Calculated properties

crystal; case; theory; remark; stable charge across the gap of GaN [e]
interstitial H near the SiO₂/GaN interfaces on both polar faces; 2.2 Å into the GaN from interface 2, the N face, (000-1), of GaN against SiO2, bonded to 1 N at charge +1, bonded to 3 Ga at charge -1; DFT-r2SCAN; "one site in one model; shallow levels aren't counted"; 1
Ga dangling bond (backed by three N) with added F near the interface of Al2SiO5 on GaN(0001); 0.8 Å into the GaN from interface 1, the Ga face, (0001), of GaN against Al2SiO5; DFT-r2SCAN; "one site in one model; shallow levels aren't counted; a lower structure may be missing; the passivant also bonds to other atoms"; 0.00